Calculated properties

Calculations on AlAu₄Ga₃Zr₄ (P4̄3m) with PBEsol (remark: doubtful) yield a direction-averaged optical dielectric constant of 22.65 and a long-wavelength index of refraction (isotropic average) of 4.759. Calculations on Mg₄S₄SeTeZn₂ (Cm) with PBEsol yield a direction-averaged optical dielectric constant of 5.194 and a long-wavelength index of refraction (isotropic average) of 2.279.